Computed values

Formula	Symmetry	Theory	Remark	Shortest distance from H to its first shell of neighbours [Å]	Longest distance from H to its first shell of neighbours [Å]
orthorhombic HFeO2	Pmn21	DFT-PBEsol	doubtful	1.091	1.091
H2CdGeO4	Pm	DFT-PBEsol	-	1.059	1.105